Computed values

amorphous GeO2, reaction Ge-O + CH3OH → Ge-OCH3 + H-O of one molecule with one Ge-O bond, at one 1.76 Å bond picked as typical, with the attacked Ge bonded to 4 O, and the leaving O to 2 Ge at an angle of 126° to the bond, with the molecule beside it, before it reacts; r2SCAN+rVV10 (remark: a learned potential made the glass); distance from the attacked Ge to the leaving O 1.78 Å; distance from the attacked Ge to the molecule's O 2.16 Å; distance from the molecule's O to the transferred H 0.98 Å; distance from the leaving O to the transferred H 2.93 Å